{"compound": "a-SiO2 with an OH site density of 4.1 sites/nm²", "system": "tricarbonyl(2,3-dimethylbutadiene)ruthenium adsorbed on a full inhibitor layer of butylphosphonic acid (bound by BuPO3H2 + OH* → PC4H10O3* + H2O; 3.4 per nm²), A = 1.45 nm² per cell", "method": "ωB97M-V//r2SCAN+rVV10", "remark": "not checked against measurements; one patch of a glass that a learned potential made; the slab has a lower form", "energy change on adsorption of the intact molecule (negative if bound) [eV]": -0.83}
{"compound": "gaseous LaI3", "system": "name: lanthanum triiodide", "method": "CCSD(T)//ωB97X-D3(BJ)", "remark": "not checked against measurements", "AIE (cation rearranges) [eV]": 8.72, "adiabatic electron affinity (AEA) [eV]": 1.94}
{"compound": "amorphous In-Ga-Zn oxide (In:Ga:Zn = 1:1:2)", "system": "O atom (bonded to 2 In and 2 Zn; 3.26 Å from the defect) at interstitial H (charge -1; as H on metal; nearest metals Zn at 1.7 Å, In at 2.0 Å, Zn at 2.5 Å, Ga at 3.1 Å and Zn at 3.1 Å)", "method": "HSE06 on r2SCAN geometries", "remark": "such values missed their lab check; a learned potential made the glass; usually not the lowest form at this charge", "¹⁷O quadrupole coupling C_Q (eQV_zz/h) [MHz]": -4.15}
{"compound": "CaTiO3 (perovskite)", "system": "(111) film at +2% biaxial strain, space group Pc, pseudocubic axes a ≤ b ≤ c", "method": "r2SCAN+rVV10", "remark": "not checked against measurements", "site-averaged Ti polar displacement δa [Å]": 0.038, "average Ti polar off-centering along b [Å]": 0.038, "average c-axis polar displacement of titanium atoms [Å]": 0.076}
{"compound": "gas-phase dissociation C4H2⁻ → C2H⁻ + C2H", "system": "parent molecule: butadiyne", "method": "ωB97M-V//ωB97X-D3(BJ)", "remark": "not checked against measurements; the ion is at best metastable", "energy change on dissociation at 0 K [eV]": 3.72}
{"compound": "adsorbed CH4 on Si-terminated NiSi2(111)", "method": "detailed balance with unit sticking on rev-vdW-DF2", "remark": "this method missed its lab check on binding energies", "log10 of the thermal desorption rate constant k_des in s⁻¹ at 200 °C": 11.3, "log10 of the thermal desorption rate constant k_des in s⁻¹ at 300 °C": 11.3, "log10 of the thermal desorption rate constant k_des in s⁻¹ at 400 °C": 11.3}
{"compound": "4H-SiC", "space_group": "P63mc", "system": "Si on C's site, 4H polytype, charge +1, spin 1/2, on the quasi-cubic site of C, about C1 symmetry, nucleus: Si with 3 C at 1.85 to 1.87 Å and 1 Si at 2.22 Å, 2.22 Å from the atom with the most spin", "method": "r2SCAN on HSE06 geometries", "Voronoi atomic spin population ρ [electrons]": 0.088}
{"compound": "a-In–Ga–Zn–O with cation ratio In:Ga:Zn = 5:1:6", "system": "O atom (neighbours Ga at 1.89 Å (which has 5 O), Zn at 1.94 Å (4 O), Zn at 2.07 Å (5 O), In at 2.21 Å (5 O); 3.53 Å from the defect) at interstitial H (charge -1; as H on metal; nearest metals In at 1.9 Å, In at 1.9 Å, In at 2.8 Å, Zn at 3.0 Å and Zn at 3.2 Å)", "method": "HSE06 ΔSCF on r2SCAN geometries", "remark": "not checked against measurements; a learned potential made the glass; usually not the lowest form at this charge; without the cell's charged background, about 0.2 eV higher per unit of positive charge", "ΔEB(O 1s) with respect to the pristine-film O average [eV]": 0.17}
{"compound": "HF attack on a Si(OSiH3)2Cl-OSiH3 cluster representing SiO2 with Si–O bond rupture in aqueous medium", "system": "3 additional explicit H₂O, etchant at 1 mol L⁻¹, associative reaction path", "method": "r2SCAN-D4/SMD//B3LYP-D4", "remark": "this method missed its lab check", "Gibbs energy of activation at 25 °C taken as the largest increase from the reactants or any preceding minimum [kJ mol⁻¹]": 53.7, "per-bond log10 TST rate (rate in s⁻¹) for 1 M etchant at T = 25 °C": 3.4}
{"compound": "one Ti atom on free-standing graphene with a single C vacancy, at 6% biaxial tension", "method": "r2SCAN+rVV10", "remark": "this method missed its lab check", "binding energy at the global-minimum site with respect to the free atom, positive if bound [eV]": 8.83, "ETS (through-sheet penetration, free atom = 0) [eV]": -6.96, "formation energy at the most stable site, referenced to bulk Ti [eV]": -3.95, "energy relative to bulk Ti at the transition state for passing through [eV]": -2.08, "ΔE at the most stable site, relative to an adatom on the defect-free sheet [eV]": -6.58, "transition-state energy for passing through the sheet, relative to an adatom on the pristine sheet [eV]": -4.71}
{"compound": "rock-salt MgO", "system": "defect pair of a nitrogen-on-oxygen substitution and hydrogen at an interstitial site, ground-state configuration in each charge state", "method": "DFT (r2SCAN)", "remark": "not checked against measurements", "trace of the relaxation volume tensor for q = +1, EF at the VBM [Å^3]": 6.4, "defect relaxation volume in charge state +1 at EF = E_CBM [Å^3]": 16.2}
{"compound": "an isolated pair of neutral N and La atoms", "system": "lowest electronic state found, spin-unrestricted", "method": "scalar-relativistic r2SCAN", "difference between the numbers of majority- and minority-spin electrons at 0.2 Å": 2, "difference between the numbers of majority- and minority-spin electrons at 0.25 Å": 2, "difference between the numbers of majority- and minority-spin electrons at 0.3 Å": 2, "difference between the numbers of majority- and minority-spin electrons at 0.35 Å": 2, "difference between the numbers of majority- and minority-spin electrons at 0.4 Å": 2, "difference between the numbers of majority- and minority-spin electrons at 0.5 Å": 2}
{"compound": "adsorbed CHCCH on the Si-terminated (011) facet of PtSi (axes chosen so that b < a < c)", "method": "optB88-vdW//rev-vdW-DF2", "remark": "the same calculation in rev-vdW-DF2 missed its lab check", "formation energy with CH4(g) and H2(g) as reference states [eV]": 3.78}
{"compound": "two-atom system of uncharged Zn and Ge in free space", "system": "energies in the center-of-mass system, collision at zero impact parameter, lowest state found", "method": "scalar-relativistic LDA", "remark": "not checked against measurements", "closest-approach distance at 1000 eV [Å]": 0.568, "closest-approach distance at 3000 eV [Å]": 0.3959}
{"compound": "SiIN(CH3)2(a) → SiN(CH3)2(a) + I(a) on the Si-terminated (110) face of Mo3Si", "method": "rev-vdW-DF2", "remark": "this method missed its lab check", "activation barrier relative to the adsorbed reactant [eV]": 0.24}
{"compound": "hydrogen interstitial defect in amorphous In-Ga-Zn oxide of metal composition In:Ga:Zn = 5:1:3", "system": "avg. over sites", "method": "HSE06 (relaxed in HSE06) + transition-state theory with r2SCAN prefactors", "remark": "a learned potential made the glass; not checked against measurements; in r2SCAN it would probably ionise first at some sites; a larger cell would probably lower r2SCAN's barrier at some sites", "order of magnitude (log10) of the per-second rate of the lowest-barrier H hop among the metals at 100 °C, charge state -1": 2.7, "order of magnitude (log10) of the per-second rate of the lowest-barrier H hop among the metals at 250 °C, charge state -1": 5.7, "order of magnitude (log10) of the per-second rate of the lowest-barrier H hop among the metals at 400 °C, charge state -1": 7.4}